compound & symmetry & system & functional & remark & ΔE_sub [eV] \\
\hline
B2 ScRu & Pm-3m & Hf substitutional on Sc, substituted fraction x = 1/16 & DFT (PBEsol) & doubtful & -0.82 \\
Pt & Fm-3m & Pd substitutional, substituted fraction x = 1/27 & DFT (PBE) & - & -0.10 \\
Ga1 In1 N3 Sc1 & P3m1 & Ge substitutional on Ga, substituted fraction x = 1/4 & SevenNet-0 (machine-learned potential) & - & 0.35 \\
theta-Al2O3 & - & Hg substitutional on Al (6-fold site), substituted fraction x = 1/12 & DFT (LDA) & doubtful: it includes the strain energy of another functional's geometry & 9.22 \\